Calculated properties

According to revPBE, the (110) surface plane of rock-salt PbSe [Fm-3m, No. 225] (8.6 Å thick film) (remark: doubtful: it includes the strain energy of another functional's geometry) has a surface formation energy of 0.24 J m-2.
At the r2SCAN+D3(BJ) level, the (010) surface plane of GaAl2P2As [Imm2, No. 44] (3.9 Å thick film) shows a surface formation energy of 0.87 J m-2.
At the MACE-MPA-0 (machine-learned potential) level, the (110) surface plane of LiAsSe2 [C2/m, No. 12] (5.4 Å thick film) shows a surface formation energy of 0.08 J m-2.
At the r2SCAN level, the (010) surface plane of AuCuSn8 [C222, No. 21] (17.4 Å thick film) (remark: doubtful: it includes the strain energy of another functional's geometry) shows a surface formation energy of 0.41 J m-2.
At the rVV10 level, the (110) surface plane of Mn2CdSi [P4/mmm, No. 123] (7.7 Å thick film) (remark: doubtful: it includes the strain energy of another functional's geometry) shows a surface formation energy of 1.33 J m-2.
At the r2SCAN+SOC level, the (110) surface plane of W6Mo [C2/m, No. 12] (8.7 Å thick film) (remark: doubtful: it includes the strain energy of another functional's geometry) shows a surface formation energy of 3.77 J m-2.
At the PET-MAD-S 1.6 (machine-learned potential) level, the (010) surface plane of ordered NbAs0.5P0.5 [Pc, No. 7] (14.3 Å thick film) shows a surface formation energy of 1.93 J m-2.
According to SevenNet-l3i5 (machine-learned potential), the (11-20) surface plane of CoPtCu [P3m1, No. 156] (4.0 Å thick film) has a surface formation energy of 1.89 J m-2.
According to PBEsol, the (100) surface plane of Mn2Sb [P4/nmm, No. 129] (3.9 Å thick film) (remark: not the ground state) has a surface formation energy of 1.30 J m-2.
According to vdW-DF-cx, the (001) surface plane of MnP-type WP [Pnma, No. 62] (12.5 Å thick film) (remark: doubtful: it includes the strain energy of another functional's geometry) has a surface formation energy of 2.67 J m-2.
According to PBEsol, the (100) surface plane of PdSeS [Pca2_1, No. 29] (8.7 Å thick film) has a surface formation energy of 0.63 J m-2.
According to r2SCAN+D4, the (11-20) surface plane of BaAg2S2 [P-3m1, No. 164] (8.6 Å thick film) (remark: doubtful: it includes the strain energy of another functional's geometry) has a surface formation energy of 0.60 J m-2.
According to PBEsol, the (100) surface of Ta5NbC6 [C2/m] (14.2 Å film) has a surface formation energy of 3.66 J m-2.
At the PBE level, the (100) surface plane of Hf3NbN4 [C2/m, No. 12] (10.4 Å thick film) shows a surface formation energy of 2.54 J m-2.
At the PBEsol level, the (101) surface of AgO [P42/mmc] (8.3 Å film) shows a surface formation energy of 0.56 J m-2.
At the PET-OMat-S (machine-learned potential) level, the (0001) surface plane of beta-Ge3N4 (4.6 Å thick film) shows a surface formation energy of 2.00 J m-2.
At the revPBE level, the (11-20) surface plane of GaVC2 [P6_3mc, No. 186] (8.2 Å thick film) (remark: doubtful: it includes the strain energy of another functional's geometry) shows a surface formation energy of 1.64 J m-2.
According to SevenNet-l3i5 (machine-learned potential), the (010) surface plane of ordered NiGe0.5Si0.5 [P2_1/m, No. 11] (5.1 Å thick film) has a surface formation energy of 1.32 J m-2.
At the PBE level, the (101) surface of theta-Al2Cu [I4/mcm] (9.5 Å film) shows a surface formation energy of 1.13 J m-2.
At the r2SCAN+D3(BJ) level, the (001) surface plane of hessite (Ag2Te) (7.7 Å thick film) (remark: doubtful: it includes the strain energy of another functional's geometry) shows a surface formation energy of 0.29 J m-2.
According to LDA, the (10-10) surface of anti-CdI2-type Ti2O [P-3m1] (10.3 Å film) (remark: doubtful: it includes the strain energy of another functional's geometry) has a surface formation energy of 2.98 J m-2.
According to PBE, the (11-20) surface plane of ZnSiN2 [R3m, No. 160] (6.1 Å thick film) (remark: doubtful: it includes the strain energy of another functional's geometry) has a surface formation energy of 1.01 J m-2.
According to AM05, the (11-20) surface plane of InGaZnO4 [R3m, No. 160] (5.0 Å thick film) (remark: doubtful: it includes the strain energy of another functional's geometry) has a surface formation energy of 1.23 J m-2.
At the PBEsol level, the (010) surface of brannerite-type CdV2O6 [C2/m] (3.5 Å film) shows a surface formation energy of 0.57 J m-2.
At the PET-MAD-S 1.6 (machine-learned potential) level, the (11-20) surface plane of In4AlN2Sb3 [R3m, No. 160] (4.1 Å thick film) shows a surface formation energy of 0.19 J m-2.
At the PET-MAD-S 1.6 (machine-learned potential) level, the (11-20) surface plane of Ge2SiC [P3m1, No. 156] (9.0 Å thick film) shows a surface formation energy of 0.84 J m-2.
At the PBE level, the (11-20) surface plane of CuPt-ordered GaP0.5As0.5 (5.8 Å thick film) (remark: doubtful: it includes the strain energy of another functional's geometry) shows a surface formation energy of 0.66 J m-2.
According to PET-MAD-S 1.6 (machine-learned potential), the (110) surface plane of bct Sn [I4/mmm, No. 139] (15.1 Å thick film) has a surface formation energy of 0.35 J m-2. In the lab, Sn (I41/amd) shows a mean surface energy of 0.685 J/m² (solid-vapour, at the melting point).
At the PET-OMat-S (machine-learned potential) level, the (110) surface of CSi4 [C2/m] (4.8 Å film) shows a surface formation energy of 0.87 J m-2.
According to PET-OMat-S (machine-learned potential), the (10-10) surface plane of L11 NiCu (5.7 Å thick film) has a surface formation energy of 2.07 J m-2.
According to PBEsol, the (001) surface plane of Au2AgSn [Cmcm, No. 63] (4.9 Å thick film) has a surface formation energy of 0.70 J m-2.
At the PBE level, the (100) surface plane of CoNiSi2 [Pmn2_1, No. 31] (4.8 Å thick film) shows a surface formation energy of 1.94 J m-2.